Computed values

With transition-state theory on HSE06-D3(BJ)//r2SCAN+rVV10, we obtain for the reaction C3H7O* → C3H6 + O* + H* at a full inhibitor layer of isopropanol (bound by iPrOH + OH* → C3H7O* + H2O; 5.0 per nm²) on a-HfO2 (6.7 OH/nm²) (1.19 nm² cell) (remark: r2SCAN+rVV10 missed its lab check on layers' densities and losses; a lower path may exist; one patch of a glass that a learned potential made; the loss may only thin the layer; with estimated vibrations) a log10 of the net rate per site in s⁻¹, ignoring competing reactions (150 °C) of -11.1, a log10 of the net rate per site in s⁻¹, ignoring competing reactions (250 °C) of -6.4, a log10 of the net rate per site in s⁻¹, ignoring competing reactions (350 °C) of -3.3 and a log10 of the net rate per site in s⁻¹, ignoring competing reactions (450 °C) of -1.0. With transition-state theory on HSE06-D3(BJ)//r2SCAN+rVV10, we obtain for the reaction O-H* + Hf(NMe2)4 → O-Hf(NMe2)3* + HNMe2 (Hf(NMe2)4 = tetrakis(dimethylamido)hafnium) at a full inhibitor layer of 1,2,4-triazole (bound by triazole + OH* → C2H2N3* + H2O; 3.4 per nm²), less one molecule per cell, on a-SiO2 (4.1 OH/nm²) (1.45 nm² cell, gas at 10 Pa) (remark: not checked against measurements; from a constrained structure, not a true saddle; one patch of a glass that a learned potential made; the slab has a lower form; with estimated vibrations) a log10 of the net rate per site in s⁻¹, ignoring competing reactions (150 °C) of 4.1, a log10 of the net rate per site in s⁻¹, ignoring competing reactions (250 °C) of 4.1 and a log10 of the net rate per site in s⁻¹, ignoring competing reactions (350 °C) of 3.9. Calculations on the reaction [C4H10O3P]H* + HfI4 → [C4H10O3P]HfI3* + HI at a full inhibitor layer of butylphosphonic acid (bound by BuPO3H2 → PC4H10O3* + ½ H2; 5.4 per nm²) on clean W(110) surface (1.48 nm² cell, gas at 10 Pa) with transition-state theory on r2SCAN+rVV10 (remark: not checked against measurements; from a constrained structure, not a true saddle; the final products' energy is unknown; with estimated vibrations) yield a log10 of the net rate per site in s⁻¹, ignoring competing reactions (150 °C) of -47.2, a log10 of the net rate per site in s⁻¹, ignoring competing reactions (250 °C) of -38.6 and a log10 of the net rate per site in s⁻¹, ignoring competing reactions (350 °C) of -32.7. Calculations on the reaction [C5H9O2]* + HfCl4 → Cl* + [C5H9O2]HfCl3 at a full inhibitor layer of pivalic acid (bound by tBuCOOH + NH2* → C5H9O2* + NH3; 3.4 per nm²), less one molecule per cell, on amorphous Si3N4 with 4.3 NH2 and 4.3 NH per nm² (1.16 nm² cell, gas at 10 Pa) with transition-state theory on HSE06-D3(BJ)//r2SCAN+rVV10 (remark: not checked against measurements; an unconfirmed saddle; its edge-sharing tetrahedra may be unusually reactive; one patch of a glass that a learned potential made; the slab has a lower form; with estimated vibrations) yield a log10 of the net rate per site in s⁻¹, ignoring competing reactions (150 °C) of -10.9, a log10 of the net rate per site in s⁻¹, ignoring competing reactions (250 °C) of -6.9 and a log10 of the net rate per site in s⁻¹, ignoring competing reactions (350 °C) of -6.0. With transition-state theory on r2SCAN+rVV10, we obtain for the reaction PhPO3H2 → PC6H6O3* + H* (PhPO3H2 = phenylphosphonic acid) on a-Al2O3 (7.2 OH/nm²) (1.11 nm² cell, gas at 10 Pa) (remark: this method missed its lab check on sticking probabilities; includes a surface proton's move; no saddle was found; one patch of a glass that a learned potential made; the product can fall back, so it assumes a further step that takes 1 s; the slab has a lower form) a log10 of the net rate per site in s⁻¹, ignoring competing reactions (150 °C) of 4.3, a log10 of the net rate per site in s⁻¹, ignoring competing reactions (250 °C) of 4.3, a log10 of the net rate per site in s⁻¹, ignoring competing reactions (350 °C) of 4.1 and a log10 of the net rate per site in s⁻¹, ignoring competing reactions (450 °C) of 2.1. With transition-state theory on r2SCAN+rVV10, we obtain for the reaction HfCl4 → HfCl3* + Cl* at a full inhibitor layer of aniline (bound by aniline → C6H6N* + ½ H2; 3.9 per nm²) on clean Cu(100) surface (1.01 nm² cell, gas at 10 Pa) (remark: not checked against measurements; the inhibitors move aside, over an unknown barrier; the product can fall back, so it assumes a further step that takes 1 s; the top may be a constrained point on the way into the layer; with estimated vibrations) a log10 of the net rate per site in s⁻¹, ignoring competing reactions (150 °C) of -6.4, a log10 of the net rate per site in s⁻¹, ignoring competing reactions (250 °C) of -7.5 and a log10 of the net rate per site in s⁻¹, ignoring competing reactions (350 °C) of -8.2. With transition-state theory on optB88-vdW//r2SCAN+rVV10, we obtain for the reaction Hf(NMe2)4 → Hf(NMe2)3* + NMe2* (Hf(NMe2)4 = tetrakis(dimethylamido)hafnium) at a full inhibitor layer of methoxytrimethylsilane (bound by SiMe3(OMe) → SiC4H11O* + ½ H2; 2.5 per nm²), less one molecule per cell, on clean Ru(0001) surface (1.57 nm² cell, gas at 10 Pa) (remark: not checked against measurements; from a constrained structure, not a true saddle; the product can fall back, so it assumes a further step that takes 1 s; with estimated vibrations) a log10 of the net rate per site in s⁻¹, ignoring competing reactions (150 °C) of -9.1, a log10 of the net rate per site in s⁻¹, ignoring competing reactions (250 °C) of -11.2 and a log10 of the net rate per site in s⁻¹, ignoring competing reactions (350 °C) of -12.6.